{"compound": "(001) facet of monoclinic HfO2 hydroxylated to 7.6 bridging OH sites per nm²", "system": "band of the antisymmetric Si-C stretch of CH3 bonded to Si (mixed with the rock of CH3 bonded to Si; 2 modes per cell) at the reacting site after the step O-H* + SiMe3(NMe2) → O-SiMe3* + HNMe2, slab model with a cell area of 1.1 nm²", "method": "PBEsol", "remark": "the product may have lower forms", "mean length of the stretching bonds [Å]": 1.872}
{"compound": "a-InGaZnO4 terminated by OH at an areal density of 6.9 nm⁻²", "system": "band of the In-O stretch of O bonded to two Ga and In (mixed with the Ga-O stretch of O bonded to two Ga and In; skeletal bend at Ga bonded to five O; one mode per cell) at the reacting site before the step O-GaMe2* + H2O → O-GaMe(OH)* + CH4 (earlier: GaMe3 binds at O-H and loses Me as CH4), slab model with a cell area of 1.2 nm²", "method": "PBEsol", "remark": "one small patch, and a learned potential made the glass", "mean length of the stretching bonds [Å]": 2.075}
{"compound": "Rh(111) (clean)", "system": "band of the symmetric Rh-C stretch of CH bonded to two C and Rh (mixed with the skeletal bend at CH bonded to two C and Rh; 2 modes per cell) at the reacting site after the step RuCp2 → Ru(C5H5)* + C5H5*, slab model with a cell area of 1.0 nm²", "method": "PBEsol", "remark": "the product may have lower forms", "mean length of the stretching bonds [Å]": 2.157}
{"compound": "Ru(0001), with a quarter layer of O in hcp hollows (2×2)", "system": "band of the antisymmetric W-F stretch of F bonded to Ru and W (one mode per cell) at the reacting site after the step WF6 → WF5* + F*, 1.0 nm² cell", "method": "PBEsol", "remark": "the product may have lower forms", "mean length of the stretching bonds [Å]": 1.972}
{"compound": "hydroxylated (101) face of α-cristobalite SiO2 with 4.9 OH nm⁻² present as single silanols", "system": "band of the Si-O stretch of OH bonded to Si (mixed with the bend of OH bonded to Si; motion of the slab's own bonds; the lower in wavenumber of 2 such; 2 modes per cell) at the reacting site before the step O-MoCl4* + BEt3 → O-MoEtCl3* + BEt2Cl (earlier: MoCl5 binds at O-H and loses Cl as HCl), slab model with a cell area of 1.6 nm²", "method": "r2SCAN+rVV10", "mean length of the stretching bonds [Å]": 1.627, "Cartesian force constant between the bond's two atoms (along the bond) [eV/Å²]": 26.6, "share of the named motion in the band [%]": 54}
{"compound": "W(110) (clean)", "system": "band of the C-O stretch of O bonded to C and W (one mode per cell) at the reacting site after the step Mo(CO)6 → Mo(CO)5* + CO*, slab model with a cell area of 1.1 nm²", "method": "rev-vdW-DF2", "remark": "the product may have lower forms", "mean length of the stretching bonds [Å]": 1.314}
{"compound": "Si(100)-(2×1) surface made up of H–Si–Si–NH2 dimers with all NH2 groups on one side of the row", "system": "band of the Si-N stretch of NH bonded to Mo and Si (mixed with the Mo-N stretch of NH bonded to Mo and Si; the lower in wavenumber of 2 such; one mode per cell) at the reacting site after the step N-H* + MoO2Cl2 → N-MoO2Cl* + HCl, slab model with a cell area of 1.2 nm²", "method": "PBEsol", "remark": "the product may have lower forms", "mean length of the stretching bonds [Å]": 1.779}
{"compound": "β-Si3N4(0001) with 6.0 NH2 and 6.0 NH per nm²", "system": "band of the Si-N stretch of NH2 bonded to Si (mixed with the motion of the slab's own bonds; 5 modes per cell) at the reacting site before the step N-H* + Hf(NEtMe)4 → N-Hf(NEtMe)3* + HNEtMe, 1.5 nm² cell", "method": "r2SCAN+rVV10", "mean length of the stretching bonds [Å]": 1.728, "Cartesian force constant between the bond's two atoms (along the bond) [eV/Å²]": 20.2}
{"compound": "Ir(111) (clean)", "system": "band of the symmetric Ir-N stretch of N bonded to two C and two Ir (mixed with the torsion of CH3 bonded to N; motion of the slab's own bonds; one mode per cell) at the reacting site after the step SiMe3* → SiMe2* + Me* (earlier: SiMe3(NMe2) dissociates at its bond to NMe2), slab model with a cell area of 1.0 nm²", "method": "PBEsol", "remark": "the product may have lower forms", "mean length of the stretching bonds [Å]": 2.119}
{"compound": "Mo(110) (clean)", "system": "band of the Mo-C stretch of CH bonded to two C and Mo (mixed with the symmetric Mo-C stretch of CH bonded to two C and two Mo; one mode per cell) at the reacting site after the step C5H5* → C5H4* + H* (earlier: Cp is adsorbed alone), slab model with a cell area of 1.1 nm²", "method": "r2SCAN+rVV10", "remark": "the product may have lower forms", "mean length of the stretching bonds [Å]": 2.343, "Cartesian force constant between the bond's two atoms (along the bond) [eV/Å²]": 4.1, "share of the named motion in the band [%]": 28}
{"compound": "zinc-blende ZnS(110), with one H2S for each top Zn, a third of them split into SH and H", "system": "band of the Hf-Cl stretch of Cl bonded to Hf (mixed with the Zn-S stretch of SH bonded to Hf and Zn; one mode per cell) at the reacting site after the step S-H* + HfCl4 → S-HfCl3* + HCl, 1.2 nm² cell", "method": "PBEsol", "remark": "the product may have lower forms", "mean length of the stretching bonds [Å]": 2.372}
{"compound": "hydroxylated α-Al2O3(0001), with 15.3 bridging OH per nm²", "system": "band of the Al-O stretch of OH bonded to two Al (one mode per cell) at the reacting site after the step O-H* + SiCl4 → O-SiCl3* + HCl, 1.4 nm² cell", "method": "rev-vdW-DF2", "remark": "the product may have lower forms", "mean length of the stretching bonds [Å]": 1.816}
{"compound": "2×1-reconstructed (100) face of germanium with one hydrogen atom chemisorbed on every dimer atom", "system": "band of the symmetric Hf-N stretch of N bonded to two C and Hf (mixed with the rock of CH3 bonded to N; symmetric N-C stretch of CH3 bonded to N; one mode per cell) at the reacting site after the step Ge-H* + Hf(NMe2)4 → Ge-Hf(NMe2)3* + HNMe2, slab model with a cell area of 1.3 nm²", "method": "PBEsol", "remark": "the product may have lower forms", "mean length of the stretching bonds [Å]": 2.004}
{"compound": "fluorinated hexagonal La2O3(0001), with 15.0 F per nm²", "system": "band of the antisymmetric La-F stretch of F bonded to three La (mixed with the antisymmetric La-F stretch of F bonded to four La; La-F stretch of F bonded to three La; 4 modes per cell), slab model with a cell area of 1.2 nm²", "method": "PBEsol", "remark": "one of several forms of this termination", "mean length of the stretching bonds [Å]": 2.409}